Computed values

| crystal | symmetry | system | functional | relative energy vs. the Pbcn polymorph [meV/atom] |
|---|---|---|---|---|
| tetragonal CSe2 | P42/mnm, no. 136 | initialized in the P41212 phase | rVV10 | 7.61 |